First-principles data

[r2SCAN+SOC] InB4N4P (space group R3m), P-site As, 14.3% As: density of states within about 0.4 eV of the Fermi energy = 0.125 states/eV per atom
[DFT-r2SCAN] HfZr2NbZn8 (space group Cm), neutral Zn vacancy (site 3 of 4), 36-atom cell, from the pure elements: E_f = 2.13 eV
[DFT-r2SCAN] CrGeO4 (space group I4_1md), (110)-oriented surface, 4.4 Å film: maximum local spin moment = 1.703 μB
[r2SCAN+rVV10] Ba2FeBiO6 (space group Fm-3m), (110)-oriented surface, 5.8 Å film (remark: not the ground state; doubtful: it includes the strain energy of another functional's geometry): surface energy σ = 0.83 J m-2
[optB88-vdW] A15 Nb3Pt (space group Pm-3n), Pt-site Mg, 1 in 8 (remark: doubtful: it includes the strain energy of another functional's geometry): substitution energy E_sub = 2.34 eV
[r2SCAN+rVV10] WMo2Cr (space group P4/mmm): formation energy = 0.12 eV/atom
[DFT (LDA)] Hg3SeTe2 (space group Imm2): computed E_LUMO − E_HOMO = 0.000 eV
[DFT-PBEsol] Hf4VN4 (space group I4/m), (100)-oriented surface, 13.8 Å film: electron work function = 2.67 eV
[DFT-r2SCAN] LaFe (space group R-3m) (remark: doubtful: it relaxed to a cell whose proportions differ from the given one's by over 8%): softest optical mode frequency at q = 0 (negative if unstable) = 64.66 cm⁻¹
[MACE-MPA-0 (machine-learned potential)] BaScP2O8 (space group P-3m1), neutral interstitial Li, 36-atom cell, from the pure elements: E_f = -4.76 eV
[PET-OMat-S (machine-learned potential)] ordered Mg0.25Cd0.25Zn0.5Se (space group Cm) (remark: without LO-TO splitting): highest-frequency Γ mode without LO–TO splitting = 279 cm⁻¹
[DFT-HSE06] ScVO4 (space group Cmcm): lattice constant a = 5.659 Å, b = 8.472 Å, lattice parameter c = 6.538 Å
[DFT-PBEsol] KSr2RuO5 (space group Immm), (010) surface, 6.1 Å film (remark: not the ground state): magnetization M = 0.28 μB per atom
[DFT-HSE06] ordered In0.5Ga1.5NAs (space group Cm), (010)-oriented surface, 7.2 Å film (remark: doubtful: it includes the strain energy of another functional's geometry): surface energy σ = -0.18 J m-2
[HISS] Hf4GeC2Bi (space group P-6m2), (11-20)-oriented surface, 8.3 Å film: density of states within about 0.2 eV of the Fermi energy = 0.307 states/eV per atom
[MS1] Nb4InTe4Se4 (space group F-43m), neutral Nb vacancy, 52-atom cell (remark: doubtful: the cells may differ in a second way, such as a distortion that only some of them made, so their differences needn't come from the stated change): density of states within about 0.4 eV of the Fermi energy = 0.489 states/eV per atom
[DFT-r2SCAN] CsBF4 (space group Pnma), Cs-site Ra, 1 in 4 (remark: doubtful): total spin moment m_s of the cell = 0.500 μB, maximum local spin moment = 0.055 μB
[rev-vdW-DF2] Zr2TiAl3 (space group P6_3/mmc), (10-10)-oriented surface, 14.0 Å film (remark: doubtful: it includes the strain energy of another functional's geometry): surface energy σ = 1.77 J m-2
[DFT-PBEsol] Y2PtIn, (110) thin film, about 10 Å thick (on the ordered crystal's own axes), with Ga for the outermost In: density of states within about 0.2 eV of the Fermi energy = 0.666 states/eV per atom
[DFT-r2SCAN] Nb2MoSi2 (space group P4/mbm), Mo-site Ta, 1 in 6: substitution energy E_sub = -0.46 eV
[DFT-r2SCAN] Rb2ReCl6 (space group Fm-3m), neutral Re vacancy, 36-atom cell (remark: not the ground state): mean radial shift ⟨Δr⟩ of the defect's first neighbours (negative if inward) = 0.369 Å, max. displacement of host atoms = 0.369 Å
[rev-vdW-DF2] Sb2SeTe2 (space group C2/m), 2D slab, 2 layers: electron affinity (EA) = 4.73 eV
[DFT-HSE06] CoCuIn3 (space group P3m1), (11-20)-oriented surface, 8.8 Å film: computed E_gap = 0.00 eV
[DFT-r2SCAN] ordered AgBr0.75I0.25 (space group I-42m), neutral Ag vacancy, 32-atom cell, from the pure elements: E_f = 0.80 eV